Relaxed structures from a DFT study of Ga on Mg's site next to Li on Mg's site in MgO (Fm-3m)

They can include metastable forms, forms that only their symmetry keeps from distorting, and reference structures, such as a clean host or a free molecule. Many lattices were held, and may come from another functional. Learned potentials proposed many of the starting structures, and made any amorphous part.

A supercell with the defect (1 Ga, 1 Li, 78 Mg and 80 O atoms, charge -1, net moment 1 μB), relaxed in HSE06:
160
Lattice="4.2038 8.4076 -8.4076 8.4076 8.4076 4.2038 8.4076 -8.4076 4.2038" pbc="T T T"
Mg 4.21 6.317 -6.305
O 6.306 6.301 -6.303
Mg 6.301 8.407 -6.284
O 8.41 8.408 -6.298
O 8.391 2.114 -4.206
Mg 10.509 2.09 -4.211
Mg 4.199 4.201 -4.199
O 6.303 4.206 -4.203
Mg 8.406 4.203 -4.205
O 10.504 4.208 -4.206
O 4.205 6.297 -4.187
Mg 6.303 6.304 -4.198
O 8.406 6.305 -4.203
Mg 10.505 6.306 -4.204
O 6.318 8.408 -4.182
Mg 8.408 8.407 -4.199
O 10.508 8.408 -4.204
Mg 12.608 8.408 -4.203
O 8.406 10.511 -4.202
Mg 10.505 10.509 -4.204
O 10.505 12.607 -4.206
Mg 6.3 0 -2.101
O 8.396 0 -2.094
Mg 10.527 0 -2.122
Mg 4.175 2.074 -2.102
O 6.308 2.108 -2.101
Mg 8.406 2.098 -2.107
O 10.514 2.098 -2.11
Mg 12.618 2.089 -2.103
O 14.713 2.106 -2.099
O 2.104 2.16 -2.103
O 4.21 4.209 -2.098
Mg 6.303 4.199 -2.101
O 8.408 4.202 -2.103
Mg 10.514 4.204 -2.102
O 12.612 4.208 -2.099
Mg 14.709 4.201 -2.104
O 6.31 6.304 -2.097
Mg 8.413 6.304 -2.099
O 10.51 6.3 -2.108
Mg 12.606 6.31 -2.095
O 14.709 6.305 -2.102
Mg 16.811 6.304 -2.1
Mg 6.316 8.408 -2.091
O 8.408 8.407 -2.104
Mg 10.513 8.408 -2.1
O 12.615 8.407 -2.109
Mg 14.702 8.408 -2.101
Mg 8.413 10.511 -2.098
O 10.51 10.515 -2.108
Mg 12.606 10.506 -2.095
O 14.708 10.51 -2.102
Mg 16.81 10.511 -2.1
Mg 10.513 12.611 -2.102
O 12.611 12.608 -2.098
Mg 14.71 12.614 -2.104
O 12.621 0 -1.974
O 10.514 8.408 -0.053
O 10.509 -4.194 -0.007
Mg 6.303 -2.101 -0.005
O 8.408 -2.099 -0.004
Mg 10.513 -2.097 -0.003
O 2.134 0 0.046
Mg 4.199 0 -0.03
O 6.309 0 0.008
Mg 8.406 0 -0.005
O 10.499 0 0.012
Mg 12.611 0 0.041
Mg 2.117 2.103 -0.033
O 4.208 2.106 0.002
Mg 6.303 2.101 -0.005
O 8.407 2.099 -0.004
Mg 10.513 2.097 -0.003
O 12.612 2.111 0.017
Mg 14.711 2.103 0.006
Mg 4.205 4.204 -0.002
O 6.307 4.204 0.001
Mg 8.413 4.2 -0.003
O 10.509 4.193 -0.008
Mg 12.607 4.206 0.004
O 14.711 4.201 0.001
Mg 16.813 4.204 -0.001
Mg 6.312 6.309 0.004
O 8.409 6.3 -0.004
Mg 10.512 6.332 0.027
O 12.612 6.303 -0.001
Mg 14.703 6.303 0.004
O 16.799 6.294 -0.002
Mg 18.916 6.318 -0.007
Mg 8.443 8.407 0.005
Mg 12.584 8.408 0.028
O 14.708 8.407 -0.007
Mg 16.773 8.408 -0.002
O 18.789 8.407 -0.011
Mg 10.512 10.483 0.028
O 12.612 10.512 -0.001
Mg 14.702 10.512 0.004
Li 10.565 8.409 2.045
O 4.203 -4.202 2.101
Mg 6.308 -4.205 2.102
O 8.402 -4.184 2.093
Mg 10.512 -4.198 2.099
Mg 4.2 -2.098 2.098
O 6.303 -2.1 2.101
Mg 8.405 -2.098 2.096
O 10.509 -2.096 2.104
Mg 12.615 -2.108 2.108
Mg 6.299 0 2.099
O 8.403 0 2.104
Mg 10.504 0 2.104
O 12.611 0 2.112
Mg 4.199 2.098 2.099
O 6.303 2.1 2.101
Mg 8.405 2.098 2.096
O 10.509 2.097 2.104
Mg 12.615 2.108 2.109
O 14.717 2.103 2.107
O 4.203 4.202 2.101
Mg 6.308 4.205 2.102
O 8.402 4.184 2.092
Mg 10.512 4.198 2.098
O 12.618 4.199 2.106
Mg 14.71 4.208 2.103
O 16.816 4.206 2.101
O 10.511 6.247 2.101
O 6.304 6.301 2.1
Mg 8.441 6.303 2.086
Mg 12.583 6.333 2.101
O 14.715 6.299 2.103
Mg 16.814 6.309 2.097
O 18.923 6.31 2.094
O 8.364 8.408 2.07
O 12.664 8.407 2.101
Ga 8.516 8.405 4.094
O 8.422 -6.228 4.188
Mg 8.411 -4.177 4.2
O 10.518 -4.185 4.208
O 8.406 -2.095 4.202
Mg 10.511 -2.099 4.206
O 12.613 -2.1 4.205
O 10.505 0 4.2
Mg 12.61 0 4.205
O 14.71 0 4.201
O 8.406 2.095 4.203
Mg 10.511 2.099 4.206
O 12.613 2.1 4.205
Mg 14.72 2.099 4.209
O 16.816 2.108 4.2
Mg 8.411 4.178 4.2
O 10.518 4.185 4.209
Mg 12.613 4.203 4.202
O 14.715 4.204 4.205
Mg 16.821 4.207 4.202
O 8.421 6.23 4.189
Mg 10.525 6.304 4.171
O 12.616 6.301 4.206
O 12.59 0 6.291
Mg 14.693 0 6.308
O 14.711 2.106 6.305
Mg 16.849 2.104 6.291
